DFT results

BaPt2As2 (I4/mmm), (100) surface, 4.5 Å film | r²SCAN+SOC | vacuum work function 3.65 eV
(001)-oriented tetragonal SrPd<sub>4</sub>In<sub>6</sub> surface (I-42m, #121), 10.0 Å thick layer | r2SCAN | vacuum work function 4.20 eV
(11-20)-oriented rhombohedral NaCd<sub>4</sub>As<sub>3</sub> surface (R-3m, #166), 11.1 Å thick layer | r²SCAN+D3(BJ) | vacuum work function 4.56 eV
(010)-oriented monoclinic Y<sub>3</sub>Cu<sub>4</sub>Zn<sub>2</sub> surface (C2/m, #12), 4.3 Å thick layer | HSE06 | vacuum work function 2.74 eV
ScHf4N4 (I4/m), (001) surface, 4.5 Å film | BLYP | vacuum work function 1.80 eV
(100)-oriented tetragonal SrLaSi<sub>4</sub> surface (I-4m2, #119), 8.7 Å thick layer | PBEsol | vacuum work function 3.34 eV
BaAg2AlSe4 (I222), (001) surface, 12.0 Å film | r2SCAN | vacuum work function 5.76 eV
La2AuGe (Fm-3m), (110) surface, 5.3 Å film | optPBE-vdW | vacuum work function 3.12 eV